Within r2SCAN, Zr2TiRh4As4 (space group Pm) is found to have a density of states at the Fermi energy of 0.73 per eV per atom.
V6MoRh (space group Cmmm) was studied in r2SCAN, where its density of states at the Fermi energy equals 0.76 per eV per atom.
Within r2SCAN, TiTaNb3 (space group C2/m) is found to have a density of states at the Fermi energy of 1.42 per eV per atom.
Mg3RuRh2Ga3 (space group P-62m) was studied in r2SCAN, where its density of states at the Fermi energy equals 0.37 per eV per atom.
Within r2SCAN, La2NiSn3 (space group Pmm2) is found to have a density of states at the Fermi energy of 0.44 per eV per atom.
Within r2SCAN, Hf4SiAs (space group P4/mcc) is found to have a density of states at the Fermi energy of 0.33 per eV per atom.
Within r2SCAN, ZrNi2Ge3 (space group I4/mmm) is found to have a density of states at the Fermi energy of 0.31 per eV per atom.
Within r2SCAN, Ta3W5 (space group P4/mmm) is found to have a density of states at the Fermi energy of 0.42 per eV per atom.
Ca2Rh3IrGe4 (space group P-4m2) was studied in r2SCAN, where its density of states at the Fermi energy equals 0.27 per eV per atom.
Within r2SCAN, Ag2Ga2Sn (space group P4/mbm) is found to have a density of states at the Fermi energy of 0.36 per eV per atom.
LaYAg2Sn2 (space group P3m1) was studied in r2SCAN, where its density of states at the Fermi energy equals 0.12 per eV per atom.
Within r2SCAN, LaMgAu4Al2 (space group R-3m) is found to have a density of states at the Fermi energy of 0.41 per eV per atom.
Within r2SCAN, Ca8PtZn2 (space group C2/m) is found to have a density of states at the Fermi energy of 1.05 per eV per atom.
CH5S (space group Cc) was studied in r2SCAN+rVV10, where its density of states at the Fermi energy equals 0.032 per eV per atom.
Within r2SCAN, Au3Zn2Ga2 (space group C2/m) is found to have a density of states at the Fermi energy of 0.30 per eV per atom.
Within r2SCAN, Y4GaSnN (space group Cmcm) is found to have a density of states at the Fermi energy of 0.10 per eV per atom.